First-principles data

Calculations on AgCu$_2$Al$_3$ (space group P-3m1) with vdW-DF-C09 yield an average DOS within approximately ±0.2 eV of the Fermi level of 0.323 states/eV per atom.
Calculations on La$_2$Ru$_4$GeSb$_3$ (space group P-4m2) with mBEEF (remark: doubtful) yield an average DOS within approximately ±0.2 eV of the Fermi level of 0.709 states/eV per atom.
Calculations on PtNi$_6$Cu (space group P4/mmm) with OFR2 yield an average DOS within approximately ±0.2 eV of the Fermi level of 1.210 states/eV per atom, an electron spin polarization in an energy window around E$_F$ of -66.90 % and a maximum local spin moment of 0.625 μB.
With hybrid DFT (HSE06), we obtain for Ni$_5$Pd (space group P4/mmm) an average DOS within approximately ±0.2 eV of the Fermi level of 0.444 states/eV per atom, an electron spin polarization in an energy window around E$_F$ of -53.52 % and a maximum local spin moment of 1.093 μB.
With DFT (LDA), we obtain for TiPt$_3$ (space group Pmmn) (on the lattice of TiNi3) an average DOS within approximately ±0.2 eV of the Fermi level of 0.380 states/eV per atom.
With r2SCAN+SOC, we obtain for PtPd2Au (space group P4/mmm) (+3% biaxial strain in the (001) plane, other dimensions held) an average DOS within approximately ±0.2 eV of the Fermi level of 1.328 states/eV per atom, a Fermi velocity averaged over the Fermi surface of 2.509 10⁵ m/s, a strain energy of 32.56 meV per atom and an average in-plane stress (tensile positive) of 10.23 GPa.
With DFT-PBEsol, we obtain for GeTl$_2$S$_4$ (space group C2/m) an average DOS within approximately ±0.2 eV of the Fermi level of 0.315 states/eV per atom.
With DFT-PBEsol, we obtain for TaNiSi3 (space group Cmmm) an average DOS within approximately ±0.2 eV of the Fermi level of 0.477 states/eV per atom.
Calculations on TiVSnS$_6$ (space group R3) with DFT-PBEsol yield an average DOS within approximately ±0.2 eV of the Fermi level of 0.303 states/eV per atom.
With hybrid DFT (HSE06), we obtain for RbTlCu2F6 (space group I422) (at 4 GPa) an average DOS within approximately ±0.2 eV of the Fermi level of 0.206 states/eV per atom.
With DFT (r2SCAN), we obtain for FeB-type TiSi (+1.2% shear strain between [001] and [100]) an average DOS within approximately ±0.2 eV of the Fermi level of 0.279 states/eV per atom, a strain energy of 0.688 meV per atom and a shear stress σ$_s$ of 1.237 GPa.
Calculations on FeIn$_2$S$_4$ (space group I-4) (-1% biaxial strain in the (110) plane) with vdW-DF2 yield an average DOS within approximately ±0.2 eV of the Fermi level of 0.519 states/eV per atom, an electron spin polarization in an energy window around E$_F$ of -99.98 % and a maximum local spin moment of 3.206 μB.
Calculations on TiMoTaC$_3$ (space group P3m1) with hybrid DFT (HSE06) yield an average DOS within approximately ±0.2 eV of the Fermi level of 0.255 states/eV per atom.
With AM05, we obtain for Ca$_4$Au$_4$AlCd (space group Pmmm) an average DOS within approximately ±0.2 eV of the Fermi level of 0.531 states/eV per atom.
With optB86b-vdW+SOC, we obtain for MgCoIrSn (space group F-43m) an average DOS within approximately ±0.2 eV of the Fermi level of 0.490 states/eV per atom, a maximum local spin moment of 0.403 μB and a largest magnitude of the atomic orbital moment μ$_L$ of 0.010 μB.
With vdW-DF-C09, we obtain for La$_2$CuSn$_6$ (space group Amm2) (+1% biaxial strain in the (001) plane) an average DOS within approximately ±0.2 eV of the Fermi level of 0.287 states/eV per atom.